DFT results

1. monoclinic Ga2S5 (C2/m): DFT-LDA mean atomic volume 19.8 Å^3/atom
2. tetragonal NbTaAl6 (P4/mmm): DFT (PBEsol) mean atomic volume 15.6 Å^3/atom
3. VCoGe (P63/mmc), -0.8% biaxial strain in the (0001) plane: hybrid DFT (HSE06) mean atomic volume 12.0 Å^3/atom
4. tetragonal Sr4AuGa (P4/mmm): DFT (r2SCAN) mean atomic volume 36.9 Å^3/atom